InGaZnO₄ (amorphous, low density, 4.75 g/cm³), In atom (with a share of the trapped electrons; neighbours O at 2.14, 2.16, 2.18, 2.33 and 2.41 Å; nearest metal In at 2.97 Å; 2.78 Å from the defect) at interstitial H (charge -1; as a hydroxyl; nearest metals Zn at 2.5 Å, In at 2.8 Å, Ga at 2.9 Å, In at 2.9 Å and Ga at 3.5 Å) by LAK on r2SCAN geometries (remark: such values missed their lab check, which had only other elements; a learned potential made the glass; it may ionize in a larger cell; metals trap two of the electrons, and in HSE06 such forms are almost never as stable as charge +1; includes a lasting rearrangement of the glass) → QCC C_Q for In-115 221 MHz, quadrupolar asymmetry parameter ηQ 0.25
WCl₃⁺ formation from gas-phase WCl₃Br (e⁻ + WCl₃Br → WCl₃⁺ + Br + 2e⁻) by CCSD(T)//ωB97X-D3(BJ) (remark: not checked against measurements; a ground state's spin is unsure) → minimum energy thermochemically required for the reaction at 0 K 11.38 eV
h-BN-like GaN with 8.33% La substitution on the cation sublattice, layers constrained to be planar, clamped to the wurtzite phase's (0001) plane at -3% biaxial strain, one quasi-random Ga44La4N48 cell by r2SCAN+rVV10 → mean qB(Ga) 1.62 e, mean qB(La) 1.88 e, mean qB(N) -1.65 e
bare CoSi2(111), ending in a Si-Co-Si trilayer, C atom (bonded to 3 H, and to Si of the surface) of intact adsorbed CH3, coverage 0.91 per nm² by PBEsol ΔSCF on r2SCAN+rVV10 geometries (remark: its lab check passed, but had no case like this) → Fermi-referenced C 1s XPS binding energy calibrated to a single measured peak 283.29 eV